crystal; functional; remark; result
tetragonal MoSi2 (110)/cubic Ba3SnO (111); r²SCAN+rVV10; -; "work of separation 1.76 J/m²; shortest distance across 2.91 Å; contact potential 1.56 eV"
trigonal TiSe2 (0001)/cubic CdTe (110); r²SCAN+rVV10; this method failed a lab check: work of separation; work of separation 0.20 J/m²
trigonal SrMg2Bi2 (10-11)/trigonal Sm2O2Se (01-11); r²SCAN+rVV10; -; "work of separation 0.71 J/m²; shortest distance across 1.97 Å; interface dipole 0.31 eV"
tetragonal MgF2 (110)/rhombohedral GeTe (11-20); r²SCAN+rVV10; -; "work of separation 0.24 J/m²; shortest distance across 2.68 Å; interface dipole 0.14 eV"
CsCl-type HoRh (111)/C54 RuAl2 (001); r²SCAN+rVV10; this method failed a lab check: work of separation; work of separation 3.61 J/m²
α-V3S (101)/monoclinic ScNbO4 (010); r²SCAN+rVV10; this method failed a lab check: work of separation; work of separation 2.00 J/m²
cubic TiRu (110)/rhombohedral KDyS2 (10-14); r²SCAN+rVV10; this method failed a lab check: work of separation; work of separation 1.50 J/m²
P6222 NbGe2(10-10) on Amm2 BaTiO3(010); r²SCAN+rVV10; this method failed a lab check: work of separation; work of separation 1.68 J/m²
I-42d SiO2(110) on Aea2 Si2CN4(100); r²SCAN+rVV10; -; "work of separation 1.01 J/m²; shortest distance across 1.62 Å; interface dipole 0.26 eV"
P-6m2 MoP(0001) on Fddd TiGe2(001); r²SCAN+rVV10; -; "work of separation 4.60 J/m²; shortest distance across 2.45 Å; contact potential 0.05 eV"
cubic V3Si (110)/α-Ta (110); r²SCAN+rVV10; -; "work of separation 5.17 J/m²; shortest distance across 2.56 Å; contact potential -1.08 eV"
P63/mmc Pt2B(0001) on F-43m ZnS(110); r²SCAN+rVV10; this method failed a lab check: work of separation; work of separation 1.50 J/m²